Computed values

4H-silicon carbide, fluorine substitutional on carbon paired with a vanadium substitutional on silicon, 4H polytype, charge -1, spin 3/2, on the hexagonal site of Si and the quasi-cubic site of C, about Cs symmetry, nucleus: Si with 4 C at 1.84 to 1.91 Å, 3.08 Å from the atom with the most spin, mean of 2 alike
functional: r2SCAN on HSE06 geometries
remark: the isotropic part lacks core polarization
²⁹Si a_iso: -15.2 MHz
silicon-29 dipolar hyperfine coupling constant (A∥ − A_iso)/2: -0.40 MHz